First-principles data

## zirconium nitride (space group Fm-3m, No. 225), vacancy-mediated migration of Ni, substitutional on the N site, paired with V_N
HSE06 on r2SCAN geometries results
remark: not checked against measurements; a hybrid on so coarse a k-mesh is unreliable in a metal; activation energies built on it missed their lab check
migration barrier (in all three dimensions): 2.97 eV

## tantalum nitride (space group P-6m2, No. 187), vacancy-mediated migration of W, substitutional on the Ta site, paired with V_Ta
DFT-r2SCAN results
remark: not checked against measurements; activation energies built on it missed their lab check
migration barrier (along [001]): 3.88 eV
upper bound on the migration barrier (in all three dimensions): 4.19 eV
top of the highest hop in which the guest moves (above the lowest guest-vacancy pair): 2.19 eV

## TiAlN2 (space group I41/amd), Li migration by the interstitial mechanism, an ordered alloy
optB86b-vdW on r2SCAN geometries results
remark: not checked against measurements
migration barrier (along [001]): 0.86 eV
migration barrier (in all three dimensions): 1.33 eV
solution energy at the highest saddle (against bulk Li): 5.13 eV

## Ta2C (space group P-3m1), Ag migration by the vacancy mechanism, on Ta's site, paired with a vacancy of Ta
optB86b-vdW on r2SCAN geometries results
remark: not checked against measurements; activation energies built on it missed their lab check
migration barrier (within the (001) plane): 3.12 eV
upper bound on the migration barrier (in all three dimensions): 4.67 eV
top of the highest hop in which the guest moves (above the lowest guest-vacancy pair): 2.22 eV

## Al vacancy on Al-terminated L10 TiAl(001), unreconstructed surface, lowest-energy termination
DFT-PBEsol results
remark: the same calculation in r2SCAN missed its lab check on pure metals' adatoms
migration barrier: 0.55 eV
activation energy of diffusion, formation plus migration (stoichiometric crystal at 300 °C): 1.32 eV

## BN (space group F-43m), Cl migration by the interstitial mechanism, path: the lowest for long-range travel, charge +1
DFT-PBEsol results
remark: not checked against measurements
migration barrier: 2.52 eV
migration volume (positive if pressure raises the barrier): -1.2 Å³
slope of the migration barrier with tensile biaxial strain in the (001) plane (minimum over orientations): -59 meV/%
slope of the migration barrier with tensile biaxial strain in the (001) plane (maximum over orientations): 122 meV/%
slope of the migration barrier with tensile strain under uniaxial stress along [110] (minimum over orientations): -117 meV/%
slope of the migration barrier with tensile strain under uniaxial stress along [110] (maximum over orientations): 193 meV/%

## diffusion of the Sc vacancy along the coincidence interface of Al3Sc(111) with N-terminated TiN(111), 1:4 coincidence cell, rotation angle 0°, TiN strained by -3.4% and -3.4%
RPBE results
remark: the same calculation in r2SCAN missed its lab check; an idealized interface
migration barrier (along [10-1]): 2.41 eV
migration barrier (along [-12-1]): 2.41 eV
migration barrier in the easiest direction minus the bulk's: -0.82 eV
migration barrier in the easiest direction minus the bulk's, plus the segregation energy: -1.26 eV

## tantalum disilicide (space group P6_222, No. 180), interstitial Mo (Mo(i)) diffusion
RPBE on r2SCAN geometries results
remark: not checked against measurements
migration barrier (in all three dimensions): 1.14 eV
solution energy at the highest saddle (against bulk Mo): 5.85 eV

## diffusion of the Al self-interstitial along the metastable form of the Σ5 (310)[001] symmetric tilt grain boundary in θ-CuAl2
DFT-r2SCAN results
remark: not checked against measurements; metastable, as the host can rebuild around the defect; the defect's lowest form includes an antisite, and might come apart; a path might leave an antisite behind; may depend on the cell's width
migration barrier (along [1-30]): 0.91 eV
migration barrier in the easiest direction minus the bulk's: -0.39 eV
migration barrier in the easiest direction minus the bulk's, plus the segregation energy: -1.72 eV

## the Al adatom on Al/Au-terminated fluorite AuAl2(110), ideal cut
DFT-r2SCAN results
remark: this method missed its lab check on pure metals' adatoms; this ideal face wouldn't be stable in equilibrium
migration barrier (along [-110]): 0.77 eV
migration barrier (across [-110]): 1.26 eV

## diffusion of the Al vacancy along the coincidence interface of NiAl(110) with two sheets of graphene, surface cell ratio 9:20, relative rotation 30°, residual graphene strain 0.8% / -1.2%
RPBE+D4 results
remark: the same calculation in r2SCAN missed its lab check; an idealized interface
migration barrier (along [001]): 1.15 eV
migration barrier (along [1-10]): 1.63 eV
migration barrier in the easiest direction minus the bulk's: -0.86 eV
migration barrier in the easiest direction minus the bulk's, plus the segregation energy: -0.75 eV

## tantalum diboride (space group P6/mmm, No. 191), vacancy-mediated migration of Co, substitutional on the Ta site, paired with V_Ta
optB86b-vdW on r2SCAN geometries results
remark: not checked against measurements; an upper bound; activation energies built on it missed their lab check
migration barrier (within the (001) plane): 4.48 eV
upper bound on the migration barrier (in all three dimensions): 6.69 eV
top of the highest hop in which the guest moves (above the lowest guest-vacancy pair): 1.10 eV